Calculated properties

Al3Y2S6 (C2, #5) was studied in PET-MAD-S 1.6 (machine-learned potential), where its Hill shear modulus equals 26.81 GPa, its Hill Young's modulus E_H equals 69.23 GPa, its maximum phonon frequency at Γ (simulation cell) equals 362.5 cm-1, its VRH Poisson's ratio equals 0.291, its longitudinal sound velocity v_l (polycrystalline) equals 5.238 km/s and its isotropic aggregate V_S equals 2.843 km/s.
Within SevenNet-0 (machine-learned potential), SnCdAsP (I212121, #24) is found to have a Hill shear modulus of 15.54 GPa, a Hill Young's modulus E_H of 42.27 GPa, a maximum phonon frequency at Γ (simulation cell) of 291.7 cm-1, an E_mix (ref. CdSnAs2 and CdSnP2, both P-4m2) of -4.826 meV per atom, a VRH Poisson's ratio of 0.360 and a longitudinal sound velocity v_l (polycrystalline) of 3.746 km/s.
Ni3RuY4 (P4/mmm, #123) was studied in PET-OMat-S (machine-learned potential), where its Hill shear modulus equals 35.31 GPa, its Hill Young's modulus E_H equals 93.31 GPa, its C11 equals 153.9 GPa, its C12 equals 52.44 GPa, its C13 equals 57.65 GPa and its C33 equals 139.9 GPa.
SnLa6Mg (P4/mmm, #123) was studied in PET-OMat-S (machine-learned potential), where its Hill shear modulus equals 15.29 GPa, its Hill Young's modulus E_H equals 39.61 GPa, its C11 equals 46.27 GPa, its C12 equals 27.68 GPa, its C13 equals 25.30 GPa and its C33 equals 42.15 GPa.